r2SCAN+rVV10 predicts that a rearranged form of hydroxylated tetragonal SrTiO3(001), SrO-ended, with OH that bridge two Sr and lattice OH, after adsorbing 5.0 HF per nm² (1.21 nm² cell) (remark: a rebuilt layer, which a real surface needn't reach; from a provisional projection) has a mean ICOHP of the intact back bonds to Sr, Ti before the modification (surface O bonded to 1 H of the added atoms) of -1.70 eV and a mean ICOHP of the intact back bonds to Sr, Ti after the modification (surface O bonded to 1 H of the added atoms) of -1.09 eV.